r2SCAN+rVV10 with HSE06 band edges predicts that a missing O atom in ScVTe2O8 [P21/c] (at (0.24, 0.57, 0.86) on a 4e lattice site) has a charge-state transition level (+/2+) referenced to the VBM of 2.55 eV and a charge-state transition level (+/2+) under the CBM of 1.44 eV.
HSE06 hybrid DFT predicts that interstitial Sn in Sr2SnO4 [Cmce] (remark: further charges may be stable) has a charge-state transition level (2+/4+) referenced to the VBM of 2.45 eV, a charge-state transition level (2+/4+) under the CBM of 2.15 eV, a charge-state transition level (0/2+) referenced to the VBM of 3.51 eV and a charge-state transition level (0/2+) under the CBM of 1.10 eV.